Simulation summary

[r2SCAN] Sc2Hf3N4 (space group P-3m1) (remark: metallic, and in good metals electrons carry most of the heat): electronic thermal conductivity κe at 300 K estimated using the Wiedemann-Franz law = 13 W m⁻¹ K⁻¹, Pugh's ratio B/G = 1.47, longitudinal speed of sound = 6.42 km s⁻¹, shear-wave speed cs = 3.84 km s⁻¹, mean sound speed = 4.24 km s⁻¹, TD = 541 K, κL,min = 1.4 W m⁻¹ K⁻¹
[r2SCAN+rVV10] C12H18O2S (space group P-1): conduction-band density-of-states effective mass = 7.2 m_e, conduction band effective density of states Nc at 300 K = 4.8e+20 cm^-3, gap to the next-higher conduction band = 0.03 eV, effective mass of holes = 14 m_e, m*_DOS,h = 8.3 m_e, effective DOS Nv (T = 300 K) = 6e+20 cm^-3
[r2SCAN] FePd6Sn (space group P4/mmm): plasma energy = 3.16 eV, vF,rms = 3.20 ×10⁵ m/s, product of resistivity and mean free path = 18.3 ×10⁻¹⁶ Ω m², min. plasma freq. = 2.76 eV, max. plasma freq. = 3.35 eV, product of resistivity and electron mean free path along the most favourable axis = 16.9 ×10⁻¹⁶ Ω m²
[r2SCAN] Na3ReF8 (space group I4/mmm): mh* along c = 47 m_e